First-principles data

formula; functional; remark; result
one Mo adatom at the triangular-microfaceted B step of the Pd(111) surface; transition-state theory on RPBE with PBEsol's prefactor; "the same calculation in r2SCAN+rVV10 missed its lab check on barriers; the adatom is metastable, as it's lower once it enters or rearranges the surface; functionals disagree on its spin; the slab's magnetism may be an artefact; only a scale, as the barrier is under 3 kT"; "Γ_hop per path on the terrace at 25 °C 1.2e+12 s⁻¹; Γ_hop per path on the terrace at 100 °C 1.5e+12 s⁻¹; Γ_hop per path on the terrace at 250 °C 2.1e+12 s⁻¹; Γ_hop per path on the terrace at 400 °C 2.5e+12 s⁻¹"
one Mg adatom at the A step of Re(0001), the step with a square microfacet; transition-state theory on PBEsol with r²SCAN+rVV10's prefactor; "the same calculation in r2SCAN+rVV10 missed its lab check on barriers; only a scale, as the barrier is under 3 kT"; "Γ_hop per path on the terrace at 25 °C 1.7e+11 s⁻¹; Γ_hop per path on the terrace at 100 °C 3e+11 s⁻¹; Γ_hop per path on the terrace at 250 °C 5.6e+11 s⁻¹; Γ_hop per path on the terrace at 400 °C 7.9e+11 s⁻¹"
one Nb adatom at the A step of Pt(111), the step with a square microfacet; transition-state theory on PBEsol; "the same calculation in r2SCAN+rVV10 missed its lab check on barriers; the adatom is metastable, as it's lower once it enters or rearranges the surface"; "Γ_hop per path on the terrace at 25 °C 5.6e+09 s⁻¹; Γ_hop per path on the terrace at 100 °C 2.1e+10 s⁻¹; Γ_hop per path on the terrace at 250 °C 9.4e+10 s⁻¹"
a single Zn adatom at a close-packed step of V(110); transition-state theory on r²SCAN+rVV10 with PBEsol's prefactor; "this method missed its lab check on barriers; the program warned about an electronic state"; "Γ_hop per path on the terrace at 25 °C 1.2e+09 s⁻¹; Γ_hop per path on the terrace at 100 °C 5e+09 s⁻¹; Γ_hop per path on the terrace at 250 °C 2.5e+10 s⁻¹; Γ_hop per path on the terrace at 400 °C 6.1e+10 s⁻¹"
Sb/Nb(110), single adatom at a close-packed step; transition-state theory on PBEsol; the same calculation in r2SCAN+rVV10 missed its lab check on barriers; "Γ_hop per path on the terrace at 25 °C 1.3e+06 s⁻¹; Γ_hop per path on the terrace at 100 °C 2.2e+07 s⁻¹; Γ_hop per path on the terrace at 250 °C 5.6e+08 s⁻¹; Γ_hop per path on the terrace at 400 °C 3.3e+09 s⁻¹"
a single Al adatom at a close-packed step of Rh(100); transition-state theory on r²SCAN+rVV10 with PBEsol's prefactor; "this method missed its lab check on barriers; the program warned about an electronic state; the slab's magnetism may be an artefact"; "Γ_hop per path on the terrace at 25 °C 2.2e-05 s⁻¹; Γ_hop per path on the terrace at 100 °C 0.073 s⁻¹; Γ_hop per path on the terrace at 250 °C 760 s⁻¹; Γ_hop per path on the terrace at 400 °C 130000 s⁻¹"
Ti/Ta(110), single adatom at a close-packed step; transition-state theory on RPBE with PBEsol's prefactor; "the same calculation in r2SCAN+rVV10 missed its lab check on barriers; functionals disagree on its spin"; "Γ_hop per path on the terrace at 25 °C 3.4e+08 s⁻¹; Γ_hop per path on the terrace at 100 °C 2e+09 s⁻¹; Γ_hop per path on the terrace at 250 °C 1.5e+10 s⁻¹; Γ_hop per path on the terrace at 400 °C 4.7e+10 s⁻¹"
lone Zn adatom at a B-type step edge on the Zn(0001) surface; transition-state theory on PBEsol with r²SCAN+rVV10's prefactor; "the same calculation in r2SCAN+rVV10 missed its lab check on barriers; only a scale, as the barrier is under 3 kT"; "Γ_hop per path on the terrace at 25 °C 2.4e+11 s⁻¹; Γ_hop per path on the terrace at 100 °C 3e+11 s⁻¹; Γ_hop per path on the terrace at 250 °C 3.8e+11 s⁻¹; Γ_hop per path on the terrace at 400 °C 4.4e+11 s⁻¹"
single Ir adatom at an Sb-substituted B-type step of Ir(111), with every second edge atom replaced by Sb; transition-state theory on RPBE with r²SCAN+rVV10's prefactor; "the same calculation in r2SCAN+rVV10 missed its lab check on barriers; the search for paths was incomplete; the adatom is metastable, as it's lower once it enters or rearranges the surface; a saddle lies slightly off the traced path; the added element's arrangement is assumed"; Γ_hop per path on the terrace at 100 °C 1.1e+08 s⁻¹
one Ag adatom at the A step of Zr(0001), the step with a square microfacet; transition-state theory on RPBE with PBEsol's prefactor; "the same calculation in r2SCAN+rVV10 missed its lab check on barriers; the slab's magnetism may be an artefact; only a scale, as the barrier is under 3 kT"; "Γ_hop per path on the terrace at 100 °C 9.6e+10 s⁻¹; Γ_hop per path on the terrace at 250 °C 2.1e+11 s⁻¹; Γ_hop per path on the terrace at 400 °C 3.1e+11 s⁻¹"
a single Al adatom at a B step (with a triangular microfacet), with Ge in every second site of its edge, of Al(111); transition-state theory on r²SCAN+rVV10; "this method missed its lab check on barriers; the adatom is metastable, as it's lower once it enters or rearranges the surface; the added element's arrangement is assumed"; "Γ_hop per path on the terrace at 25 °C 4.1e+10 s⁻¹; Γ_hop per path on the terrace at 100 °C 1e+11 s⁻¹"
a single Pd adatom at an A step (with a square microfacet) of Hf(0001); transition-state theory on PBEsol; the same calculation in r2SCAN+rVV10 missed its lab check on barriers; "Γ_hop per path on the terrace at 25 °C 1e+07 s⁻¹; Γ_hop per path on the terrace at 100 °C 1.2e+08 s⁻¹; Γ_hop per path on the terrace at 250 °C 2.1e+09 s⁻¹; Γ_hop per path on the terrace at 400 °C 1e+10 s⁻¹"
one Ta adatom at the A step of Os(0001), the step with a square microfacet; transition-state theory on PBEsol with r²SCAN+rVV10's prefactor; the same calculation in r2SCAN+rVV10 missed its lab check on barriers; "Γ_hop per path on the terrace at 25 °C 210 s⁻¹; Γ_hop per path on the terrace at 100 °C 22000 s⁻¹; Γ_hop per path on the terrace at 250 °C 4.4e+06 s⁻¹; Γ_hop per path on the terrace at 400 °C 8.2e+07 s⁻¹"
one W adatom at the A step of Cu(111), the step with a square microfacet; transition-state theory on PBEsol with r²SCAN+rVV10's prefactor; "the same calculation in r2SCAN+rVV10 missed its lab check on barriers; the adatom is metastable, as it's lower once it enters or rearranges the surface"; Γ_hop per path on the terrace at 25 °C 4.4e+10 s⁻¹
Sn/Ag(100), single adatom at a close-packed step; transition-state theory on PBEsol with r²SCAN+rVV10's prefactor; the same calculation in r2SCAN+rVV10 missed its lab check on barriers; "Γ_hop per path on the terrace at 25 °C 33 s⁻¹; Γ_hop per path on the terrace at 100 °C 5000 s⁻¹; Γ_hop per path on the terrace at 250 °C 1.5e+06 s⁻¹; Γ_hop per path on the terrace at 400 °C 3.6e+07 s⁻¹"
a single Rh adatom at an A step (with a square microfacet) of Au(111); transition-state theory on RPBE with r²SCAN+rVV10's prefactor; "the same calculation in r2SCAN+rVV10 missed its lab check on barriers; the adatom is metastable, as it's lower once it enters or rearranges the surface; only a scale, as the barrier is under 3 kT"; Γ_hop per path on the terrace at 400 °C 9.4e+10 s⁻¹